Computed values

SCAN run on PbAuNi2 [Fm-3m] finished: DOS within ~0.2 eV of E_F = 0.573 states/eV per atom, mean Fermi speed = 6.267 10⁵ m/s
vdW-DF2 run on VTiZrN [P-6m2], -3% biaxial strain in (0001), no Poisson relaxation finished: DOS within ~0.2 eV of E_F = 1.075 states/eV per atom, E_strain = 33.15 meV/atom, average in-plane stress (tensile positive) = -12.50 GPa
PBEsol run on GaInP2 [R-3m] finished: DOS within ~0.2 eV of E_F = 0.530 states/eV per atom, mean Fermi speed = 7.159 10⁵ m/s
revTPSS run on CoCdO3 [P4/mmm], at a pressure of 8 GPa finished: DOS within ~0.2 eV of E_F = 0.564 states/eV per atom, spin polarization P close to the Fermi level = -72.50 %, max. atomic spin moment m_s = 1.666 μ_B
rSCAN run on Ta2Si3C4Ge [P3m1] finished: DOS within ~0.2 eV of E_F = 0.434 states/eV per atom
PBE+rVV10L run on GaInSe2Te [R3m], at a pressure of 2 GPa finished: DOS within ~0.2 eV of E_F = 0.261 states/eV per atom
WC run on GaAl2 [P-3m1] (remark: doubtful: the k-mesh, or the interpolation on it, may be too coarse) finished: DOS within ~0.2 eV of E_F = 0.387 states/eV per atom
PBE run on AlNdSi [I4_1md], biaxial ε_∥ = -1.5%, (001) plane finished: DOS within ~0.2 eV of E_F = 2.128 states/eV per atom, spin polarization P close to the Fermi level = 83.98 %, max. atomic spin moment m_s = 3.085 μ_B, E_strain = 21.82 meV/atom, average in-plane stress (tensile positive) = -2.045 GPa